First-principles data

antipolar orthorhombic (Pbca) HfO2 with Sc on 3.12% of the cation sites and F on 1.56% of the anion sites, stress-free, one quasi-random Hf31ScO63F cell
functional: r2SCAN meta-GGA
remark: not checked against measurements
calculated E_gap (counting any defect levels): 4.8 eV

wurtzite ZnO doped with 8.33% Sr on the cation sites, cell and ions relaxed to zero stress, single Zn₄₄Sr₄O₄₈ SQS cell
functional: DFT-LDA
remark: the same calculation in HSE06 missed its lab check
calculated E_gap (counting any defect levels): 1.0 eV

rutile TiO₂ codoped with 1 Al_Ti and 1 F_O per 8 f.u., lowest-energy arrangement considered, (101) film with in-plane lattice parameters fixed to those of IrO₂, SG P1
functional: HSE06 on r²SCAN+rVV10 geometries
remark: not checked against measurements; for one orientation of the dopants
calculated E_gap: 3.7 eV

180° (110) wall between ferroelectric domains of Pca21 orthorhombic Hf₀.₅Zr₀.₅O₂, with the tetragonal pattern kept and the polar layers shifted by half a cell, cations ordered in planes that alternate along c
functional: r²SCAN+rVV10
remark: not checked against measurements
calculated E_gap (of a single domain, on the supercell's k-mesh): 4.5 eV
calculated E_gap (with the walls, on the supercell's k-mesh): 4.5 eV
ΔE_VBM relative to a single domain: 0.03 eV
conduction band minimum relative to that of a single domain: 0.02 eV

monoclinic (P21/c) Hf0.5Zr0.5O2 with Gd on 6.25% of the cation sites and Ta on 6.25% of the cation sites, stress-free, one quasi-random Hf14Zr14Gd2Ta2O64 cell
functional: HSE06 hybrid DFT
remark: not checked against measurements; 4f levels left out
calculated E_gap (counting any defect levels): 5.2 eV

antipolar orthorhombic (Pbca) HfO2 with Sr on 3.12% of the cation sites and compensating vacancies on 1.56% of the O sites, clamped to the polar phase's (111) plane at 0% biaxial strain, in its own lowest orientation, one quasi-random Hf31SrO63 cell
functional: HSE06 on r²SCAN+rVV10 geometries
remark: not checked against measurements
calculated E_gap (counting any defect levels): 5.9 eV

palladium(II) fluoride (Pbca)
functional: RPBE//rev-vdW-DF2
remark: open d shells are described poorly without a U; on a k-mesh that can miss the band edges
calculated E_gap: 0.3 eV

rutile TiO₂, (110) film strained 50% of the way to the lattice of RuO2, space group Cmm2
functional: DD-PBE0 on r²SCAN+rVV10 geometries
remark: not checked against measurements
calculated E_gap: 3.0 eV